Computed values

Cu2ScAlO4 [P2/m] by PBE -> electron effective mass m* 0.74 m0
Na3Ag2Cl5 [C2/m] by r2SCAN -> computed band gap 3.05 eV